Calculated properties

We ran a collision-limit estimate on PBE0-D3(BJ) on the gas-phase reaction GaH3(AsH3) → GaH3 + AsH3 (remark: not checked against measurements) and found that its maximum possible log10 k∞ at 200 °C, k∞ in s⁻¹ is 11.2, its maximum possible log10 k∞ at 300 °C, k∞ in s⁻¹ is 12.0 and its maximum possible log10 k∞ at 400 °C, k∞ in s⁻¹ is 12.5.

We ran r²SCAN+rVV10 on rescaled rev-vdW-DF2 geometries on a single boron solute atom on a substitutional site 3.7 Å below the (100) surface of rhodium (B displaced from the lattice site after relaxation) (remark: the same calculation in rev-vdW-DF2 missed its lab check on pure metals) and found that its reaction energy of B-for-Rh substitution by BH$_3$ gas, with 3/2 H$_2$(g) and solid Rh as by-products is 0.23 eV.

We ran RPBE on r²SCAN+rVV10 geometries on a wurtzite AlN(0001) capacitor with N-terminated MoN(0001) electrodes under short-circuit boundary conditions (8 cation planes in the film, lattice mismatch taken up by straining the NiAs-type MoN, sharp-interface monodomain model) (remark: the same calculation in r2SCAN+rVV10 missed its lab check; an electrode reconstructed; includes any change in the interface's bonding) and found that its n-type Schottky barrier for P away from the electrode relative to P toward it is -0.72 eV.

When gaseous ZrHF2 (name: difluorohydridozirconium) is calculated with ωB97M-V//ωB97X-D3(BJ), the energy change on structural relaxation of the cation after vertical ionization is -0.40 eV and the change in anion energy upon geometry optimization from the neutral structure is -0.04 eV.

We ran r²SCAN+rVV10 on SiH3(NEt2) adsorbed on bare Si(100), with buckled dimers (p(2×2)) (molecularly adsorbed at 0.85 per nm²) (remark: at best metastable, as a reacted form is lower in r2SCAN+rVV10) and found that its net charge of the adsorbed species by Bader partitioning is -0.16 e and its ΔE$_{vac}$ on adsorption is -1.20 eV.

When a surface Si atom (bonded to 3 N, and to N of the adsorbate; 0.2 Å below the adsorbate-free surface's top heavy atom) beside intact adsorbed HNMe2 on bare β-Si3N4(0001) (coverage 0.67 per nm²) is calculated with r²SCAN ΔSCF on r²SCAN+rVV10 geometries (remark: its lab check passed, but had no case like this; the surface is metastable, as it has a lower form), the Si 2p3/2 core-level binding energy (CLBE, from the surface's pre-adsorption vacuum level, aligned to one measured peak) is 106.87 eV, the Si 2p3/2 BE shift from the substrate signal is 0.06 eV, the Si 2p3/2 CLS in the initial-state approximation, relative to the substrate peak is 0.01 eV and the ΔBE_final(Si 2p3/2) vs. substrate peak is 0.05 eV.

We ran ωB97M-V//ωB97X-D3(BJ) on the gas-phase insertion SiHCl3 + SiH2 → SiH2ClSiHCl2 and found that its ΔH$_r$(T = 298 K) is -207.0 kJ/mol, its Δ$_r$G(100 °C, 1 bar) is -154.9 kJ/mol, its Δ$_r$G(200 °C, 1 bar) is -140.2 kJ/mol, its Δ$_r$G(300 °C, 1 bar) is -125.4 kJ/mol and its Δ$_r$G(400 °C, 1 bar) is -110.7 kJ/mol.

We ran binary-encounter-Bethe (BEB) theory on Hartree-Fock orbitals with an ωB97M-V threshold on gaseous RuH2(PF3)3 (name: dihydridotris(trifluorophosphine)ruthenium) (remark: not checked against measurements; Hartree-Fock's electronic state may differ from DFT's) and found that its peak electron-impact total ionization cross section (TICS) is 19.9 Å² and its E(σ$_{max}$) for electron-impact ionization is 108 eV.